Computed values

- non-crystalline In-Ga oxide of metal composition In:Ga = 1:5, O atom (bonded to 3 Ga at 1.83 to 2.01 Å), defect-free, quenched sample 3: HSE06 on r²SCAN geometries (remark: such values missed their lab check; a learned potential made the glass) oxygen-17 quadrupolar coupling C_Q 5.36 MHz
- IGZO (space group P2/m), vacancy-Zn pair (Vac_Ga–Zn_Ga), with its cations ordered, net spin 2 μB at charge 0 and 1 μB at charge -1: HISS generalized coordinate change ΔQ, charge states 0/-1 5.43 amu^½ Å, ΔR_max between charge states 0 and -1 0.96 Å
- surface reaction SiHCl3* → SiHCl2* + Cl* over NiSi(111) (Ni/Si termination) at a Me-amd coverage of 1.9 per nm², 1.54 nm² cell, Me-amd: N,N'-dimethylacetamidinate: harmonic transition-state theory on RPBE//rev-vdW-DF2 (remark: the layer rearranges into a higher form than its reference, and a lower one may exist; the search may have missed a lower arrangement of the layer; the path may rise further; only an estimate, as no saddle converged) log10 of the reverse reaction rate per site in s⁻¹ at unit coverages and 300 °C -13.8, base-10 logarithm of the reaction probability per incident gas molecule at 300 °C, if not blocked by the layer -15.3
- V_O near the SiO2/Si(001) interface, model 3, 2.0 Å into the amorphous SiO2 from interface 1, total charge +1, reaction: among the atoms of Si-H-Si, a step that breaks Si-H and forms Si-Si and O-H: r2SCAN meta-GGA (remark: one path at one site in one model; a more direct path may be much lower; not checked against measurements) forward activation energy 2.71 eV
- monolayer of WS2, one impact of a neutral 25 eV Ar atom, incident along the normal, aimed at a point 0.1 Å from the highest W atom, on a line that passes 1.77 Å from S at the top and 1.80 Å from S at the top, slab at 0 K: r²SCAN molecular dynamics (remark: one trajectory, not a mean) residual kinetic energy of the retained atoms when the run ends at 703 fs 8.21 eV, ΔE_pot at end of run (703 fs) 7.27 eV, heat carried away to the surrounding material via damping during the entire 703 fs simulation 2.72 eV
- titanium monosilicide (space group Pnma), Ar interstitial migration: PBEsol on rescaled r²SCAN geometries (remark: not checked against measurements; the small cell strains the interstitial, raising its energy; the small cell strains the saddle, raising its energy; one hop wasn't confirmed by a DFT saddle, so a barrier may be higher) Em along [010] (no ZPE) 1.29 eV, energy barrier for [010] diffusion with zero-point vibrational energy from r2SCAN 1.28 eV
- a-Ta2O5 with 4.7 OH/nm², reaction O-H* + O-Hf(NEtMe)3* → (O)2Hf(NEtMe)2* + HNEtMe (later ligand exchange; following O-H* + Hf(NEtMe)4 → O-Hf(NEtMe)3* + HNEtMe; the grafted Hf is bonded to one O and one OH of the surface), 1.27 nm² cell: r²SCAN+rVV10 (remark: may be largely strain; one patch of a glass that a learned potential made) zero-point energy correction to the reaction energy to the separated products 0.04 eV
- the third transition state in the aqueous cleavage of the Si-O bond of SiF3-OHf(OH)3 (a cluster model of a silicate of Hf) by water (helped by H3PO4), 3 further explicit waters, etchant at 1 mol/L, associative path; at this point: Si-O forms: B3LYP-D4/C-PCM internuclear distance of the scissile Si–O bond to the leaving group 1.769 Å, imag. freq. (abs. value) 71 1/cm, forming Si–O bond distance 3.160 Å, angle between the forming bond and the leaving-group bond 85 °
- trinickel silicide (space group Pm-3m), vacancy-mediated migration of Na, on Ni's site, paired with a vacancy of Ni: r2SCAN meta-GGA (remark: this method missed its lab check; an upper bound) Q at fixed vacancy concentration 0.84 eV
- an O vacancy with 2 N in place of 2 O beside it near the interface of amorphous SiO2 on amorphous InGaZnO4, 3.3 Å into the amorphous InGaZnO4 from interface 1: HSE06 hybrid DFT (remark: one site in one model; a metastable level; this method missed its lab check) +1/0 CTL referenced to the VBM of amorphous InGaZnO4 1.32 eV
- ordered Mg0.75Cd0.25Te (space group P-43m), As interstitial (As_i), an ordered alloy: DD-RSH-CAM nearest-neighbor As-Cd distance (charge state +1) 2.58 Å, nearest-neighbor As-Cd distance (charge state -1) 2.57 Å
- O vacancy near the interface of amorphous Al2O3 on monolayer WSe2, 1.7 Å into the amorphous Al2O3 from interface 1, at a site bonded to 3 Al: r²SCAN+rVV10 (remark: one site in one model; not converged with the cell's size; a lower structure may be missing; the same calculation in HSE06 missed its lab check) Hubbard U of the defect level, U_eff, with q = +1 as the middle charge state -0.11 eV
- the reaction ZrBr3* → ZrBr2* + Br* on Al-terminated D023-ZrAl3(110): RPBE//rev-vdW-DF2 (remark: this method puts whole depositions too far uphill) ΔE_rxn (species adsorbed separately) -0.43 eV
- cobalt (space group Fm-3m), vacancy-trapped argon, ferromagnetic, Ar next to 12 Co: RPBE (remark: not checked against measurements; the small cell strains the interstitial, raising its energy) binding energy Eb between the vacancy and the Ar interstitial (zero-point vibrations omitted, positive if binding is favourable) 4.69 eV, vacancy trapping energy of interstitial argon with zero-point correction (positive when trapping is favorable) 4.73 eV
- lanthanum interstitial in amorphous MgSiO3, charge +3, mean over cells' lowest sites: r2SCAN meta-GGA (remark: a learned potential made the glass) q_Bader(La) 2.25 e, spin moment of the whole cell (N↑ − N↓) 0.0 μ_B
- ZrCl4 on the fluorinated MgO(111) surface (bridging F, 13.1 per nm²), coverage 1.09 per nm², intact: RPBE-D3//r²SCAN+rVV10 (remark: not checked against measurements) adsorption energy E_ads (negative = exothermic) -0.47 eV
- H interstitial near the Al2SiO5/GaN(0001) interface, 2.8 Å into the amorphous Al2SiO5 from interface 2, the N face, (000-1), of GaN against Al2SiO5, bonded to 1 O at charge +1, bonded to 1 Al at charge -1, Fermi level at the VBM of GaN, against H2 molecules: HISS (remark: one site in one model; its depth differs with its charge; not checked against measurements) formation energy of the defect with charge q = +1 -3.70 eV
- non-crystalline Ga-Zn oxide of metal composition Ga:Zn = 1:5, Zn atom (neighbours O at 1.86, 1.93, 1.97 and 2.11 Å; nearest metal Zn at 2.58 Å; 2.84 Å from the defect) at interstitial H (charge +1; as a hydroxyl; nearest metals Zn at 2.4 Å, Ga at 2.5 Å, Zn at 2.6 Å, Zn at 2.6 Å and Zn at 2.8 Å): LAK on r²SCAN geometries (remark: such values missed their lab check; a learned potential made the glass; includes a lasting rearrangement of the glass; the sign means little, as η is near 1) C_Q (e²qQ/h) of ⁶⁷Zn 23.4 MHz, η (EFG) 0.87
- Al3Ru2 (space group I4/mmm), vacancy-mediated migration of Sb, on Al's site, paired with a vacancy of Al: r2SCAN meta-GGA (remark: this method missed its lab check; an upper bound) Q at fixed vacancy concentration 1.05 eV
- the reaction CCCHCHCO* → CHCHCC* + CO* on Rh(100): optB88-vdW//rev-vdW-DF2 (remark: the same calculation in rev-vdW-DF2 missed its lab check) energy barrier for the surface reaction from the adsorbed initial state 0.56 eV
- bixbyite In2O3 (space group Ia-3), Al on In's site next to Si on In's site, charge +1, C1 symmetry, local vibrational mode: the 5th highest of 8 found about its light atoms, mostly of atoms other than the defect's Si and Al: r2SCAN meta-GGA (remark: its lab check passed, but had no case like this; the structure may be metastable in r2SCAN; the defect has a further local mode, which wasn't calculated) ²⁸Si→³⁰Si isotope shift of the harmonic frequency for the defect's Si atom -1.1 1/cm, harmonic wavenumber shift Δν for ¹⁸O-for-¹⁶O substitution at one oxygen atom 1.84 Å from the defect's aluminum -20.2 1/cm
- baddeleyite (zirconium dioxide), F-Nb pair (F_i–Nb_Zr), charge -1, spin 1/2, about C1 symmetry: HSE06 hybrid DFT net unpaired spin on all fluorine atoms combined 0.00 electrons, net unpaired spin on all niobium atoms combined 0.77 electrons, net unpaired spin on all oxygen atoms combined 0.19 electrons, net unpaired spin on all zirconium atoms combined 0.04 electrons
- 4H-silicon carbide, Sc-F pair (Sc_Si–F_C), 4H polytype, charge -1, spin 1/2, on the hexagonal site of Si and the quasi-cubic site of C, about Cs symmetry, nucleus: Si with 4 C at 1.88 to 1.90 Å, 5.18 Å from the atom with the most spin, mean of 2 alike: DD-PBE0 on HSE06 geometries integrated spin magnetization in the atom's Voronoi volume 0.021 electrons
- titanium disilicide (space group Cmcm), unsupported Ø 1.23 nm nanowire with [001] axial orientation, made, 30 atoms per repeat, as Ti10Si20, 300 K, current along the wire: r2SCAN meta-GGA (remark: not checked against measurements; very sensitive to the Fermi level) conductance in the ballistic limit 4.11 G₀, Sharvin conductance per unit cross section GSh/A 0.267 ×10¹⁵ S/m², ballistic conductance per area normalized to the bulk value 0.713, CRTA conductivity divided by the bulk value at identical τ 0.447